r²SCAN run on cubic antiperovskite Sr3SiO in Pm-3m (remark: without LO-TO splitting) finished: highest-frequency Γ mode without LO–TO splitting = 288 cm⁻¹
HSE run on Au2InSn7 in P1 finished: atomic volume = 25.2 A^3/atom
optB88-vdW run on AlIn₄Sb₅ in R3m, No. 160 finished: calculated E_g = 0.00 eV
GGA-PBEsol run on MgLaCd2 in R-3m, on the lattice of MgLaAg2 finished: basal-plane ρ_e-ph at 300 K = 38.44 μΩ-cm, c-axis electron-phonon resistivity at 300 K = 35.68 μΩ-cm, e-ph coupling constant = 0.573, mean free path of electrons at 300 K = 4.631 nm
PET-OMat-S (machine-learned potential) run on CoNiPtSi₃ in R3m, No. 160 finished: formation energy per atom = -0.36 eV atom⁻¹
r²SCAN run on BeTe₄Zn₃ in P4̄3m, No. 215 finished: ω_max(Γ) of the simulation cell = 410.0 cm⁻¹, mixing enthalpy with respect to F4̄3m ZnTe and F4̄3m BeTe = 12.46 meV atom⁻¹
GGA-PBEsol run on AuRuVZn in F4̄3m, No. 216 finished: net spin moment = 0.32 μ_B/atom
HISS run on Al₅CuZr in P4/mmm, No. 123 finished: atomic volume = 16.7 A^3/atom
SevenNet-0 (machine-learned potential) run on C₅HfSi₄ in P3m1, No. 156 finished: formation energy per atom = -0.21 eV atom⁻¹
GGA-PBEsol run on strontium metatantalate (SrTa₂O₆) in P4/mmm, No. 123 finished: wavenumber of the lowest-lying optical phonon at the Brillouin zone centre (negative if imaginary) = 67.82 cm⁻¹
HSE run on Ag₂CdGeO₄ in I4̄, No. 82 finished: calculated E_g = 1.21 eV
HSE run on CaClI₃Rb₂ in Immm, No. 71 finished: calculated E_g = 4.89 eV